Calculated properties

Task: estimate the r2SCAN result for Sc2Ta2N (space group I4122) (remark: the magnetic order is undecided).
Answer: site magnetic moment (max.) 0.18 μB, volume magnetization μ_0M 0.00 T, spin polarization ratio at the Fermi energy (absolute value) 0.00 % and energy gain of the FM state over the most stable alternative spin configuration -85 meV per magnetic atom

Q: What does r2SCAN+U give for TaWO5 (space group P21/c)?
A: The site magnetic moment (max.) is 0.38 μB and the volume magnetization μ_0M is 0.00 T.

Q: What does r2SCAN give for Co3MnO8 (space group Cmmm)?
A: The site magnetic moment (max.) is 2.34 μB, the volume magnetization μ_0M is 0.00 T, the spin polarization ratio at the Fermi energy (absolute value) is 100 % and the energy gain of the FM state over the most stable alternative spin configuration is -38 meV per magnetic atom.

Task: estimate the r2SCAN+U result for PtVO2 (space group C2/m) (remark: the magnetic order is undecided).
Answer: site magnetic moment (max.) 1.02 μB, volume magnetization μ_0M 0.31 T, spin polarization ratio at the Fermi energy (absolute value) 59 % and energy gain of the FM state over the most stable alternative spin configuration 1 meV per magnetic atom

Q: What does r2SCAN give for NiPd2 (space group P4/mmm)?
A: The site magnetic moment (max.) is 1.04 μB, the volume magnetization μ_0M is 0.45 T, the spin polarization ratio at the Fermi energy (absolute value) is 71 % and the energy gain of the FM state over the most stable alternative spin configuration is 10 meV per magnetic atom.

Q: What does r2SCAN+U give for CuCo3O5 (space group P3m1)?
A: The site magnetic moment (max.) is 2.06 μB and the spin polarization ratio at the Fermi energy (absolute value) is 8 %.

Task: estimate the r2SCAN result for Ag4RuO5 (space group R-3m).
Answer: site magnetic moment (max.) 0.89 μB, volume magnetization μ_0M 0.00 T, spin polarization ratio at the Fermi energy (absolute value) 0.00 % and energy gain of the FM state over the most stable alternative spin configuration -5 meV per magnetic atom

Task: estimate the r2SCAN result for La2Ni17 (space group P6/mmm).
Answer: site magnetic moment (max.) 0.85 μB, volume magnetization μ_0M 0.40 T, spin polarization ratio at the Fermi energy (absolute value) 70 % and energy gain of the FM state over the most stable alternative spin configuration 18 meV per magnetic atom